First-principles data

We ran PBEsol on Ti$_2$Pt$_2$GeSi (space group R3m, no. 160) ((0001)-plane biaxial strain: -3%, cell clamped out of plane) and found that its lowest optical phonon frequency at Γ (imaginary shown as negative) is 63.70 cm^-1. When Sr$_2$ZnCdO$_2$S$_2$ (space group Cm, no. 8) is calculated with r²SCAN, the lowest optical phonon frequency at Γ (imaginary shown as negative) is 55.81 cm^-1, the average high-frequency dielectric constant is 4.287 and the static refractive index n(0) averaged over directions is 2.071. We ran r²SCAN on Ti$_2$Pt (space group I4/mmm, no. 139) and found that its lowest optical phonon frequency at Γ (imaginary shown as negative) is 142.5 cm^-1, its e-ph resistivity at 300 K (I ∥ ab) is 16.66 micro-ohm cm, its c-axis resistivity due to electron-phonon scattering at 300 K is 28.00 micro-ohm cm, its electron-phonon mass enhancement parameter λ is 0.437 and its mean free path of electrons at 300 K is 5.795 nm. When Al$_2$BNP$_2$ (space group Cm, no. 8) is calculated with PET-MAD-S 1.6 (machine-learned potential), the lowest optical phonon frequency at Γ (imaginary shown as negative) is 201.0 cm^-1. When MnPt2 (space group Immm) (on the lattice of VPt2) is calculated with HSE06, the lowest optical phonon frequency at Γ (imaginary shown as negative) is 98.64 cm^-1. When Ni$_2$AgIn (space group P4/mmm, no. 123) is calculated with PBEsol, the lowest optical phonon frequency at Γ (imaginary shown as negative) is 104.6 cm^-1. We ran r²SCAN on magnesium germanium nitride (MgGeN$_2$) (space group R3m, no. 160) (uniaxial strain ∥ [0001]: -0.5%) and found that its lowest optical phonon frequency at Γ (imaginary shown as negative) is 162.3 cm^-1, its isotropic average of the lattice thermal conductivity tensor at 300 K is 55.86 W/m·K, its κ$_L$ perpendicular to c at 300 K is 62.67 W/m·K, its phonon thermal conductivity along the c-axis at 300 K is 42.23 W/m·K and its average κ$_L$ at 300 K (isotopically pure) is 63.62 W/m·K. We ran HSEsol on gamma-iron disilicide (-0.5% biaxial strain parallel to (111)) and found that its lowest optical phonon frequency at Γ (imaginary shown as negative) is 291.2 cm^-1. We ran MACE-MPA-0 (machine-learned potential) on CdAl$_2$SeTe$_3$ (space group P1, no. 1) and found that its lowest optical phonon frequency at Γ (imaginary shown as negative) is 51.75 cm^-1. We ran PBEsol on Ta3Nb2CN4 (space group P-6m2) and found that its lowest optical phonon frequency at Γ (imaginary shown as negative) is 87.97 cm^-1, its e-ph resistivity at 300 K (I ∥ ab) is 14.72 micro-ohm cm, its c-axis resistivity due to electron-phonon scattering at 300 K is 158.2 micro-ohm cm, its electron-phonon mass enhancement parameter λ is 0.198 and its mean free path of electrons at 300 K is 10.06 nm. When Cd$_2$Sc$_3$InO$_8$ (space group R$\bar{3}$m, no. 166) (-1.2% biaxial strain parallel to (0001)) is calculated with PBEsol, the lowest optical phonon frequency at Γ (imaginary shown as negative) is 100.1 cm^-1, the average high-frequency dielectric constant is 4.645, the static refractive index n(0) averaged over directions is 2.155 and the n$_e$ − n$_o$ is 0.035. We ran PBEsol on LaIrCu (space group P$\bar{6}$m2, no. 187) and found that its lowest optical phonon frequency at Γ (imaginary shown as negative) is 84.14 cm^-1, its e-ph resistivity at 300 K (I ∥ ab) is 34.96 micro-ohm cm, its c-axis resistivity due to electron-phonon scattering at 300 K is 54.97 micro-ohm cm, its electron-phonon mass enhancement parameter λ is 0.401 and its mean free path of electrons at 300 K is 4.868 nm.